monoclinic ZrO2 (space group P21/c), F on O's site next to N on O's site, charge -1, spin 1/2, on the O site with 4 Zr at a mean 2.21 Å and the O site with 3 Zr at a mean 2.09 Å, about C1 symmetry, nucleus: Zr with 6 O at 2.10 to 2.30 Å and 1 F at 2.18 Å, with the most spin by r2SCAN on HSE06 geometries (remark: hardly checked against measurements for such a metal; much of the isotropic part may be the PAW potential's error; the isotropic part is numerically unsure by about 3 MHz; the orbital term is left out, and may be large; the isotropic part lacks core polarization; in a test radical the isotropic part was over 25% off the all-electron value) → ⁹¹Zr isotropic hyperfine coupling constant 43.1 MHz
baddeleyite-type hafnium dioxide, Zr_Hf–Nᵢ, charge 0, spin 1/2, about C1 symmetry, nucleus: Zr with 7 O at 2.05 to 2.32 Å and 1 N at 2.73 Å, part of the defect, 2.73 Å from the atom with the most spin by r2SCAN on HSE06 geometries (remark: this charge is never the stable one; the isotropic part is numerically unsure by about 3 MHz; the isotropic part lacks core polarization; in a test radical the isotropic part was over 25% off the all-electron value) → ⁹¹Zr isotropic hyperfine coupling constant 5.92 MHz
HfZrO4 (space group Pc), La on Hf's site next to interstitial H, polar orthorhombic phase, Hf and Zr in alternate (001) planes, charge -1, spin 1/2, about C1 symmetry, nucleus: Zr with 7 O at 2.03 to 2.30 Å, 3.53 Å from the atom with the most spin by r2SCAN on HSE06 geometries (remark: hardly checked against measurements for such a metal; this charge is never the stable one; much of the isotropic part may be the PAW potential's error; the isotropic part is numerically unsure by about 3 MHz; the orbital term is left out, and may be large; the isotropic part lacks core polarization; in a test radical the isotropic part was over 25% off the all-electron value) → ⁹¹Zr isotropic hyperfine coupling constant -9.71 MHz